Calculated properties

Crystal & Space group & Case & Method & Remark & Result \\
\hline
caesium hexafluoromanganate(IV) (Cs$_{2}$MnF$_{6}$) & P-3m1, No. 164 & biaxial ε$_{∥}$ = +2%, (0001) plane & PBEsol & doubtful & longest distance from Cs to its first shell of neighbours 3.204 Å; strain normal to the (0001) plane -1.730 % \\
TaNbPd$_{4}$ & Cmmm, No. 65 & - & r2SCAN & - & longest distance from Nb to its first shell of neighbours 2.838 Å \\
Pd3Ge & Pmmn & - & vdW-DF & - & density of states within about 0.4 eV of the Fermi level 0.457 states/eV per atom \\
C12H12N2Te2 & P-1 & -1.2% uniaxial strain along [001] & rVV10 & doubtful: the cell may not be fully relaxed & theoretical smallest direct gap 1.115 eV \\
SnGe$_{4}$C & Cm, No. 8 & - & LAK & - & density of states within about 0.2 eV of the Fermi level 0.083 states/eV per atom \\
RuCuF6 & P-31c & - & PBEsol & - & lowest optical phonon at the zone centre (negative if imaginary) 63.27 cm⁻¹ \\
MgHg$_{2}$Zn$_{2}$Se$_{5}$ & C222$_{1}$, No. 20 & - & SOGGA & doubtful: the gap is so narrow that the bands may be inverted & hole mass (harmonic mean over directions) 0.114 m_e \\
CsScH2P2O8 & P21/c & +4.5% uniaxial strain along [100], other dimensions held & r2SCAN & - & energy relative to the unstrained cell 8.452 meV/atom; uniaxial stress, positive in tension 4.611 GPa \\
RaCr$_{2}$Bi$_{2}$ & I4/mmm, No. 139 & - & PBEsol & - & lattice constant a 4.718 Å; lattice constant c 12.63 Å; density 8.839 g/cm³; mean distance to the nearest neighbour 2.965 Å; shortest distance from Bi to its first shell of neighbours 2.769 Å; longest distance from Bi to its first shell of neighbours 2.769 Å \\
Al$_{4}$As$_{3}$Sb & R3m, No. 160 & - & PET-MAD-S 1.6 (machine-learned potential) & - & energy of formation -0.50 eV/atom \\
VCu3 & Pm-3m & on the lattice of VIr3 & WC & - & density of states within about 0.2 eV of the Fermi level 0.652 states/eV per atom; mean Fermi velocity 3.690 10⁵ m/s; spin polarisation near the Fermi level -3.41 %; largest spin moment on one atom 2.141 μB \\
ZrNi$_{2}$Sb & P6$_{3}$/mmc, No. 194 & - & MS-B86bl & - & volume 15.7 Å³/atom \\
Co$_{2}$NiGa & P4/mmm, No. 123 & - & PBEsol & - & energy of formation -0.14 eV/atom \\
BaLa$_{2}$MgS$_{5}$ & I4/mcm, No. 140 & - & PET-OMat-S (machine-learned potential) & - & volume 25.1 Å³/atom \\
SrV3O8 & P21/m & - & PBEsol & - & volume 12.7 Å³/atom \\
CuFeBr2I2 & P1 & +2% biaxial strain in the (001) plane & HSE06 & - & lattice constant a 6.434 Å; lattice constant b 6.473 Å; lattice constant c 6.932 Å; density 3.902 g/cm³; mean distance to the nearest neighbour 2.451 Å; shortest distance from Cu to its first shell of neighbours 2.497 Å \\
RuAl$_{2}$ & I4/mmm, No. 139 & ε_[110] = +2%, uniaxial & AM05 & - & volume 13.8 Å³/atom \\
Sn6SiC & P3m1 & - & GFN1-xTB (tight binding) & - & lowest optical phonon at the zone centre (negative if imaginary) -35.46 cm⁻¹ \\
CrIr$_{4}$ & I4/m, No. 87 & - & PBEsol & - & theoretical band gap 0.00 eV \\
LiAgCrO$_{4}$ & I-4, No. 82 & ε_[001] = +2.4%, uniaxial & r2SCAN & - & volume 14.5 Å³/atom \\
MnAl$_{6}$Pb$_{2}$ & P-62m, No. 189 & - & r2SCAN+rVV10 & - & net moment 0.11 μB/atom \\
MnFe$_{5}$CoNi & Immm, No. 71 & biaxial ε$_{∥}$ = +1.5%, (001) plane & PBEsol & - & density of states within about 0.2 eV of the Fermi level 1.157 states/eV per atom; spin polarisation near the Fermi level -6.76 %; largest spin moment on one atom 2.433 μB; mean in-plane stress, positive in tension 3.442 GPa \\
InB$_{7}$P$_{6}$As$_{2}$ & P3m1, No. 156 & - & vdW-DF2 & doubtful: it includes the strain energy of another functional's geometry & energy of formation -0.21 eV/atom \\
CrMo$_{2}$Si$_{2}$C$_{5}$ & P3m1, No. 156 & - & r2SCAN & - & density 5.261 g/cm³; mean distance to the nearest neighbour 1.923 Å; lattice constant a 3.163 Å; lattice constant c 13.12 Å; mean distance from the Cr site to its 4 nearest neighbours 1.895 Å \\